crystal	space group	method	computed least direct gap [eV]	computed band gap with spin-orbit coupling [eV]
AlBr4Cs	#62	HSE06	5.63	5.56